First-principles data

## Br6 C6 in P21/c, no. 14
r2SCAN+D3(BJ) results
mean distance from the Br site to its first shell of neighbours: 1.880 Å